Calculations on copper impurity atoms dissolved in tetragonal Mo2N (I41/amd, #141) (chemical-potential range limited by precipitation of the pure elements or by vacancies forming spontaneously, without other compounds as competing phases) with DFT (r2SCAN) (remark: this method missed its lab check; the host's order may not be its lowest; the perfect host can distort, which makes this less sure; may not be converged with the cell's size; this route is in doubt) yield an equilibrium activation energy of diffusion by Mo vacancies, from its most stable site (Mo-rich) of 2.92 eV and an equilibrium activation energy of diffusion by Mo vacancies, from its most stable site (N-rich) of 2.90 eV.
Calculations on dissolved Au in MoSi2 (I4/mmm) (rich limits set by the pure elements or spontaneous vacancies, ignoring other compounds) with optB86b-vdW on r2SCAN geometries (remark: the same calculation in r2SCAN missed its lab check; may not be converged with the cell's size; this route is in doubt) yield an equilibrium activation energy of diffusion by Mo vacancies, from its most stable site (Mo-rich) of 11.05 eV, an equilibrium activation energy of diffusion by Si vacancies, from its most stable site (Mo-rich) of 2.40 eV, an equilibrium activation energy of diffusion by Mo vacancies, from its most stable site (Si-rich) of 7.76 eV and an equilibrium activation energy of diffusion by Si vacancies, from its most stable site (Si-rich) of 3.25 eV.